DFT results

## TaNbAu3 in Cmcm
LDA results
remark: doubtful: it includes the strain energy of another functional's geometry
energy of mixing from Nb2Au3 and Ta2Au3 in the I4/mmm structure: -3.603 meV/atom